First-principles data

r2SCAN meta-GGA gives the V-Fe compound V3Fe (Pm-3n, cubic) an ε′(633 nm) of -10 and an imaginary part of the dielectric constant at a wavelength of 633 nm of 35.
r2SCAN+rVV10 gives cesium nickel manganese sulfide (Cs2NiMnS4) (Fddd, orthorhombic) a mean Bader effective charge QB of Cs of 0.82 e, a mean Bader effective charge QB of Ni of 0.65 e, a mean Bader effective charge QB of Mn of 1.17 e and a mean Bader effective charge QB of S of -0.87 e.
r2SCAN meta-GGA gives calcium hafnate (P4mm, tetragonal) a Ca-site Vzz of 2.39 ×10²¹ V/m², an EFG asymmetry parameter η at the Ca site of 0.00, a size of the Ca NMR quadrupolar coupling CQ of 2.36 MHz, a highest pure quadrupole resonance frequency of calcium of 0.506 MHz, a Hf-site Vzz of 4.79 ×10²¹ V/m² and an EFG asymmetry parameter η at the Hf site of 0.00.
HSE06 hybrid DFT gives Cs2Mg3S4 (Ibam) a calculated minimum direct band gap of 4.58 eV and a calculated band gap in the presence of spin-orbit coupling of 4.53 eV.
r2SCAN+rVV10 predicts that copper manganese telluride (CuMnTe4) (P2/m, monoclinic) has a calculated band gap in the presence of spin-orbit coupling of 0.00 eV.
r2SCAN+rVV10 gives C7H3Cl2NO (P-1, triclinic) a distance to the convex hull of 298 meV/atom, a cohesive energy of 5.20 eV/atom and a density of 1.78 g cm⁻³.
r2SCAN+rVV10 predicts that C7H6BrN3O (P-1) has a C 2p PDOS per atom integrated over occupied states of 2.6, a centroid of the occupied C 2p PDOS (E_VBM = 0) of -6.03 eV, a H 1s PDOS per atom integrated over occupied states of 0.6, a centroid of the occupied H 1s PDOS (E_VBM = 0) of -6.59 eV, an O 2p PDOS per atom integrated over occupied states of 4.7 and a centroid of the occupied O 2p PDOS (E_VBM = 0) of -4.03 eV.
r2SCAN+rVV10 gives C18H12N2O4 (P-1, triclinic) an energy separation ΔE to the next valence band of 0.17 eV.